DFT results

CaIr3Si7 (R-3c, #167), dilute solid solution of silver
functional: r2SCAN
remark: it replaces Ir
enthalpy of solution at saturation: 0.94 eV
solute relaxation volume: 6.1 Å³ per solute atom

LiSrP (P63/mmc), (10-11) surface, ending in half a plane of Sr over Li, from the bulk band edges
functional: r2SCAN
ionization potential: 2.4 eV

Ga7BN8 (Cm, #8), boron antisite on the nitrogen site (BN), Wyckoff 4b, (x, y, z) = (0.08, 0.28, 0.53)
functional: r2SCAN with HSE06 band edges
remark: further charges may be stable
emission linewidth at 300 K for hole capture by the -1 charge state: 0.42 eV

Ba4Mn3O10 (Cmce, #64)
functional: r2SCAN+U
magnetic moment per atom: 0.0 μB per atom

yttrium oxynitrate (Aem2, #39)
functional: r2SCAN+rVV10
layer thickness z_max − z_min from atomic coordinates: 8.76 angstrom
bulk interlayer spacing: 9.51 angstrom
closest interlayer contact distance: 2.86 angstrom

YCu4Al8 (I4/mmm, #139), (101) facet, outermost layer a half layer of Al, subsurface YCu2Al2
functional: r2SCAN
workfunction: 4.1 eV

Y3AlN (Pm-3m, #221), (111) facet, outermost layer a half layer of N, subsurface Y3Al
functional: r2SCAN
mean in-plane tensile surface stress: 0.3 N/m

zinc orthotitanate (P4322, #95), aluminum on the zinc site (AlZn), Wyckoff position 4a (0, 0.24, 0)
functional: HSE06
remark: further charges may be stable
(0/+1) CTL above the VBM: 3.63 eV
(0/+1) CTL below the CBM: 0.53 eV